1. CsCdAuS2 (cesium cadmium gold sulfide) in Cmme, no. 67, (111) face, terminated by half a layer of Au, with Cs beneath, from the bulk band edges: HSE06 IP 4.66 eV
2. Rb3NaTiO4 (rubidium sodium titanium oxide) in P21/c, no. 14, (001) face, Rb-terminated, with O, Rb and RbNa beneath: r²SCAN energy of occupied surface states above the valence band maximum 0.18 eV, mean of the two principal surface stresses (tension positive) 0.3 N/m
3. InPS4 in I-4, Mn on In's site: r2SCAN with HSE06 band edges E(+1/0) - E_VBM 0.31 eV, E_CBM - E(+1/0) 3.19 eV, E(0/-1) - E_VBM 1.19 eV, E_CBM - E(0/-1) 2.30 eV
4. anhydrite II (anhydrous calcium sulfate), missing Ca atom: r2SCAN with HSE06 band edges (remark: further charges may be stable) zero-phonon energy for electron capture at a centre of charge -1 5.48 eV, structural relaxation energy after a defect of charge -1 captures an electron 1.40 eV, mean phonon energy of the q → q − 1 electron-capture transition with q = -1 80 meV, lower bound on the HR factor for electron capture at charge -1 17.5, classical NMP barrier (e⁻ capture, initial charge state -1) 2.97 eV, photoluminescence peak energy for radiative recombination of a conduction-band electron with the defect in charge state -1 4.08 eV
5. zinc blende gallium monoarsenide in F-43m, no. 216, vacancy–Zn complex (v_As–Zn_Ga): HSE06 (remark: v_As can rearrange into a lower defect) pair binding energy for Zn_Ga^{-1} + v_As^{+3} → (Zn_Ga-v_As)^{+2} (isolated defects minus complex) 1.22 eV, pair binding energy for Zn_Ga^{-1} + v_As^{+1} → (Zn_Ga-v_As)^{0} (isolated defects minus complex) 0.75 eV
6. Ba3Sc2O5S in P4/mmm, no. 123, interstitial Ba diffusion, ion charge: 2, path: the easiest: HSE06 on a learned potential's paths migration energy barrier 0.18 eV
7. dolomite-type CaSn(BO3)2, F dopant on an O site: r2SCAN with HSE06 band edges E(+1/-1) - E_VBM 4.37 eV, E_CBM - E(+1/-1) 1.51 eV
8. AlTa3Te6 in Pnma: r2SCAN+rVV10 layer strain upon isolation from the bulk 0.0 %, bulk interlayer spacing 7.05 Å, minimum interatomic separation between neighbouring layers 3.95 Å